Simulation summary

Q: What does optB88-vdW//r²SCAN+rVV10 give for bis(ethylcyclopentadienyl)ruthenium adsorbed on a full inhibitor layer of benzoic acid (bound by PhCOOH + OH* → C7H5O2* + H2O; 0.7 per nm²) on SiOCH, modeled as methylated amorphous SiO2 with 2.8 Si-CH3 and 1.4 OH per nm² (1.45 nm² periodic slab model) (remark: not checked against measurements; one patch of a glass that a learned potential made; the slab may have a lower form)?
A: The molecular adsorption energy (negative if bound) is -1.11 eV.

Q: What does HSE06 give for Br on S's site in free-standing monolayer 1T-ZrS2 (remark: depends on the cell's size; not checked against measurements)?
A: The charge-neutral formation energy, solid Br and α-S references is 0.31 eV.

Q: What does CCSD(T)//ωB97X-D3(BJ) give for the gas-phase dissociative ionization e⁻ + TiCl3(NH3) → TiCl3⁺ + NH3 + 2 e⁻ (remark: not checked against measurements; some of this molecule's thresholds have a large triples correction)?
A: The thermochemical threshold at 0 K is 10.16 eV.

Task: estimate the r²SCAN + SOC result for hexagonal niobium diboride (remark: not checked against measurements).
Answer: G/A (ballistic) across (0001) 1.26 ×10¹⁵ S/m², G/A (ballistic) across (10-10) 1.23 ×10¹⁵ S/m², G/A (ballistic) across (11-20) 1.24 ×10¹⁵ S/m², G/A (ballistic) across (10-11) 1.24 ×10¹⁵ S/m² and mean ballistic G/A, averaged over all planes 1.24 ×10¹⁵ S/m²